Q: What does RPBE give for GeSi2Sn in #156 (+2.4% biaxial strain in the (11-20) plane)?
A: The electronic DOS in a window of about ±0.2 eV centered on the Fermi energy is 0.200 states/eV per atom.